DFT results

Calculations on Al2CuAgO4 (space group P-6m2) with HSE06 yield a compression modulus of 177 GPa.
Calculations on monoclinic rubidium lead telluride Rb2Pb3Te5 (space group C2/m, monoclinic) (on the lattice of Rb2Ge3Te5) with r²SCAN yield a compression modulus of 28 GPa.